DFT results

## non-crystalline Ga2O3, reaction Ga-O + H2S → Ga-SH + H-O of one molecule with one Ga-O bond, product structure, from one representative bond of length 1.88 Å between the attacked Ga (bound to 4 O) and the departing O (bound to 3 Ga, at 123° and 136° to the bond)
r2SCAN+rVV10 results
remark: a learned potential made the glass; other bonds change too; the molecule falls apart with no barrier
net atomic charge on the attacked Ga (Bader): 1.83 e
atoms-in-molecules (AIM) net charge of the leaving oxygen: -1.32 e
net atomic charge of the molecule's S from Bader analysis: -0.38 e
net atomic charge of the transferred H from Bader analysis: 0.64 e

## non-crystalline InGaZnO4, reaction Ga-O + NH3 → Ga-NH2 + H-O of one molecule with one Ga-O bond, at one 1.91 Å bond picked for a low transition state, with the attacked Ga bonded to 5 O, and the leaving O to 2 Ga and 1 In at angles of 104° and 105° to the bond, before the molecule comes
r2SCAN+rVV10 results
remark: a learned potential made the glass
net atomic charge on the attacked Ga (Bader): 1.94 e
atoms-in-molecules (AIM) net charge of the leaving oxygen: -1.28 e